Calculated properties

r2SCAN+rVV10 run on VPS4 (space group P-1) finished: ⟨q_Bader⟩(V) = 1.51 e, ⟨q_Bader⟩(P) = 1.58 e, ⟨q_Bader⟩(S) = -0.77 e
r2SCAN+U run on Ba3CuSb2O9 (space group Cc) finished: ⟨q_Bader⟩(Ba) = 1.61 e, ⟨q_Bader⟩(Cu) = 1.21 e, ⟨q_Bader⟩(Sb) = 3.01 e, ⟨q_Bader⟩(O) = -1.34 e
DFT-r2SCAN run on Ba4Sn2F (space group I4/mmm) finished: ⟨q_Bader⟩(Ba) = 1.22 e, ⟨q_Bader⟩(Sn) = -2.00 e, ⟨q_Bader⟩(F) = -0.89 e
r2SCAN+rVV10 run on TiSiTe6 (space group C2/m) finished: ⟨q_Bader⟩(Ti) = 1.44 e, ⟨q_Bader⟩(Si) = 0.37 e, ⟨q_Bader⟩(Te) = -0.30 e
r2SCAN+rVV10 run on C26H34Br4Ru2 (space group P-1) finished: ⟨q_Bader⟩(Ru) = 0.86 e, ⟨q_Bader⟩(C) = -0.05 e, ⟨q_Bader⟩(H) = 0.05 e, ⟨q_Bader⟩(Br) = -0.51 e
r2SCAN+rVV10 run on Fr2KAmCl6 (space group Fm-3m) finished: ⟨q_Bader⟩(Fr) = 0.90 e, ⟨q_Bader⟩(K) = 0.84 e, ⟨q_Bader⟩(Am) = 2.00 e, ⟨q_Bader⟩(Cl) = -0.77 e
DFT-r2SCAN run on La5Rh2Sn (space group I4/mcm) finished: ⟨q_Bader⟩(La) = 1.11 e, ⟨q_Bader⟩(Rh) = -1.81 e, ⟨q_Bader⟩(Sn) = -1.94 e
DFT-r2SCAN run on YZr3 (space group Cmcm) finished: ⟨q_Bader⟩(Y) = 1.01 e, ⟨q_Bader⟩(Zr) = -0.34 e
r2SCAN+U run on K6Cu2O5 (space group C2/m) finished: ⟨q_Bader⟩(K) = 0.80 e, ⟨q_Bader⟩(Cu) = 0.87 e, ⟨q_Bader⟩(O) = -1.31 e
DFT-r2SCAN run on Ca2LaYS4 (space group P2/m) finished: ⟨q_Bader⟩(Ca) = 1.45 e, ⟨q_Bader⟩(La) = 1.61 e, ⟨q_Bader⟩(Y) = 1.82 e, ⟨q_Bader⟩(S) = -1.59 e
r2SCAN+U run on CoCr3P6Te2O24 (space group P1) finished: ⟨q_Bader⟩(Co) = 1.47 e, ⟨q_Bader⟩(Cr) = 2.02 e, ⟨q_Bader⟩(P) = 3.88 e, ⟨q_Bader⟩(Te) = 2.19 e, ⟨q_Bader⟩(O) = -1.47 e
DFT-r2SCAN run on Rb3NaIr2O9 (space group P6_3/mmc) finished: ⟨q_Bader⟩(Rb) = 0.88 e, ⟨q_Bader⟩(Na) = 0.90 e, ⟨q_Bader⟩(Ir) = 2.36 e, ⟨q_Bader⟩(O) = -0.92 e